Computed values

Compound	Theory	d(Nb–N) of the new bond in the first product [Å]	Nb–N Mayer bond order in the first product (new bond)	Hirshfeld stockholder charge on the first product's niobium atom [e]	r(H–Br) for the bond formed in the second product [Å]	Mayer bond index for the H-Br bond formed in the second product
protonolysis channel of the gas-phase NbBr5 + (CH3)2NNH2 reaction leading to Nb(CH3N(CH3)NH)Br4 + HBr	ωB97X-D3(BJ)	1.90	1.63	0.67	1.42	0.99